Crystal  Space group  Case  Method  Calculated energy gap of the cell's light-absorbing material [eV]
ordered Mg0.5Cd0.5GeP2  No. 82  light: 520, lifetime: 1, gap: G0W0, bands: semilocal  G0W0 from r²SCAN, with r²SCAN's spin-orbit correction  2.26
AgZn2InSe4  No. 82  light: sun, lifetime: 1, gap: HSE06, bands: hse06  HSE06, with r²SCAN's spin-orbit correction  1.36
ordered Mg0.25Cd0.5Zn0.25SiAs2  No. 81  light: 638, lifetime: 1, gap: HSE06, bands: semilocal  HSE06, with r²SCAN's spin-orbit correction  1.76
ordered Cd0.25Zn0.75SiAs2  No. 1  -  HSE06, with r²SCAN's spin-orbit correction  1.77
Ba4As2Te  No. 81  -  HSE06, with r²SCAN's spin-orbit correction  1.60